| formula | space group | theory | r2SCAN gap with the coupling [eV] |
|---|---|---|---|
| monoclinic Rb2KLaCl6 | P21/c, #14 | r²SCAN+SOC | 5.34 |